r2SCAN gives hexagonal AuCd (P-6m2) an elastic constant C33 of 176.2 GPa, an elastic constant C44 of 42.23 GPa, a Poisson's ratio (Hill) of 0.401, a polycrystalline longitudinal sound velocity of 2.848 km/s, a polycrystalline shear wave velocity of 1.160 km/s and a Debye temperature derived from elastic moduli of 146.1 K.
When ZnTe (F-43m) is measured, the Poisson's ratio is 0.31 and the longitudinal speed of sound is 3.8 km/s (298 K). When ZnTe (zincblende, F-43m) is measured, the Debye temperature is 223 K (from elastic constants, low-temperature limit). PBEsol gives wurtzite ZnTe an elastic constant C33 of 99.76 GPa, an elastic constant C44 of 19.50 GPa, a Poisson's ratio (Hill) of 0.297, a polycrystalline longitudinal sound velocity of 3.782 km/s, a polycrystalline shear wave velocity of 2.034 km/s and a Debye temperature derived from elastic moduli of 222.8 K.
PBEsol gives matlockite-type LaOCl an elastic constant C33 of 107.2 GPa, an elastic constant C44 of 32.73 GPa, a Poisson's ratio (Hill) of 0.293, a polycrystalline longitudinal sound velocity of 4.925 km/s, a polycrystalline shear wave velocity of 2.663 km/s and a Debye temperature derived from elastic moduli of 330.3 K.
PBE+D3(BJ) predicts that rhombohedral In2Te3 (R-3m) (at a pressure of 4.5 GPa) has an elastic constant C33 of 91.04 GPa and an elastic constant C44 of 23.62 GPa.